Calculated properties

Task: estimate the BLYP result for La2YLi3O6 [C2/m].
Answer: electron band mass 0.55 mₑ

Q: What does MN12-L give for NiAs-type MgTe [P63/mmc]?
A: The electron band mass is 0.33 mₑ.

Task: estimate the HLE16 result for rhombohedral Al3GaGe4Se4 [R-3m].
Answer: electron band mass 0.22 mₑ

Task: estimate the HSE06+D3(BJ) result for C17H15PO4 [P1] (remark: doubtful).
Answer: electron band mass 3.01 mₑ